Simulation summary

The (311) surface of RhZnSb (Fm-3m) was studied in r²SCAN+rVV10, where its surface energy γ equals 1.29 J/m2.
Within DFT-r2SCAN, Rb₃₁SrLaTi₇O₃₂ (0 1 0) (P1) (remark: may be polar) is found to have a surface energy γ of 0.45 J/m2.
Within r²SCAN+rVV10, Zn₄S₃Cl₂ (0 1 0) (Cmc2₁) is found to have a surface energy γ of 0.17 J/m2.
Within DFT-r2SCAN, MgCd₂ZnTe₄ (1 1 2) (P4̄m2) is found to have a surface energy γ of 0.38 J/m2.
Within DFT-r2SCAN, Co₂AgTe (011̄1) (P3̄m1) (remark: perhaps lowered by a distortion) is found to have a surface energy γ of 0.32 J/m2.
Mg₄As₂Se (3 1 1) (Fd3̄m) was studied in DFT-r2SCAN, where its surface energy γ equals 0.65 J/m2.
Within DFT-r2SCAN, Mn₂NbGa (1 0 0) (Fm3̄m) is found to have a surface energy γ of 1.12 J/m2.
Within DFT-r2SCAN, Ir₅Sn₇ (3 1 2) (I4mm) is found to have a surface energy γ of 1.24 J/m2.
half-Heusler LiGaSn (3 3 1) was studied in DFT-r2SCAN, where its surface energy γ equals 0.82 J/m2.
The (110) surface of SnGe2S6 (Fdd2) was studied in r²SCAN+rVV10, where its surface energy γ equals 0.48 J/m2.
Within DFT-r2SCAN, MnCo₅Pt₄ (3 1 0) (C2/m) is found to have a surface energy γ of 1.82 J/m2.
Within r²SCAN+D4, GeSi₄Br₂ (101̄2) (P3̄m1) is found to have a surface energy γ of 0.77 J/m2.
Within DFT-r2SCAN, the (101) surface of Ag15MgCd8AlGe7Se32 (P1) is found to have a surface energy γ of 0.34 J/m2.
Within DFT-r2SCAN, ScRe₃N₆ (112̄5) (P6₃22) (remark: may be polar) is found to have a surface energy γ of 2.11 J/m2.
PdAg₂ (1 0 5) (I4/mmm) was studied in r²SCAN+rVV10, where its surface energy γ equals 1.49 J/m2.
Ce₂Ta₂C₃ (1 0 1) (C2/m) was studied in DFT-PBEsol, where its surface energy γ equals 1.77 J/m2.
Within DFT-r2SCAN, CoMnScSbO₆ (0001) (R3) is found to have a surface energy γ of 0.82 J/m2.
Within DFT-r2SCAN, a (1 0 2) slab of CrO(PO₄) (Pnma) (remark: may be polar) is found to have a surface energy γ of 0.68 J/m2.
Within r²SCAN+rVV10, the (100) surface of TlSe-type InGaTe2 (I4/mcm) is found to have a surface energy γ of 0.31 J/m2.
Within DFT-r2SCAN, Cd₄Te₃Se (2 1 0) (Pmn2₁) is found to have a surface energy γ of 0.25 J/m2.
Within r²SCAN+rVV10, Rb₂In₄Se₇ (0001) (P31c) (remark: may be polar) is found to have a surface energy γ of 0.30 J/m2.
V₂O₅ (0 0 1) (Pnma) was studied in r²SCAN+rVV10, where its surface energy γ equals 0.21 J/m2.
Hf₂BP (202̄1) (P6₃/mmc) was studied in DFT-r2SCAN, where its surface energy γ equals 2.10 J/m2.
Li₁₁Ti₂₄N₃₆ (1 0 2) (Pmmm) was studied in DFT-r2SCAN, where its surface energy γ equals 1.23 J/m2.